Computed values

Formula & Space group & System & Functional & Remark & Surface energy [J/m²] \\
\hline
CdSnO3 & Pnma & (100) surface, 11.2 Å film & OFR2 & doubtful: it includes the strain energy of another functional's geometry & 1.31 \\